DFT results

| Compound | Case | Theory | Remark | Result |
|---|---|---|---|---|
| amorphous SiO2 with 4.1 OH per nm² | reaction OH* + Si(OH)(OtBu)3 → C12H27O4Si* + H2O (Si(OH)(OtBu)3 = tris(tert-butoxy)(hydroxy)silane), 1.45 nm² cell, gas at 10 Pa | transition-state theory on r2SCAN+rVV10 | not checked against measurements; one patch of a glass that a learned potential made; the slab has a lower form; with estimated vibrations | Ea,des of the gaseous product at 250 °C (Arrhenius) 0.71 eV; log10 A (s⁻¹) for desorption of the gaseous product at 250 °C 12.1; log10[k_des(product) (s⁻¹)] at 250 °C 5.3 |
| a-Si3N4 slab terminated by NH2 (4.3 nm⁻²) and NH (4.3 nm⁻²) | reaction Mo(CO)6 → Mo(CO)5* + CO, at a gas pressure of 10 Pa, in a 1.16 nm² simulation cell | transition-state theory on rev-vdW-DF2//r2SCAN+rVV10 | not checked against measurements; its edge-sharing tetrahedra may be unusually reactive; one patch of a glass that a learned potential made; the slab has a lower form | Ea,des of the gaseous product at 250 °C (Arrhenius) 0.20 eV; log10[k_des(product) (s⁻¹)] at 250 °C 12.5 |